First-principles data

* tetragonal NaLaTi2S6 (P4/mmm): DFT (PBEsol) mean atomic volume 21 A^3/atom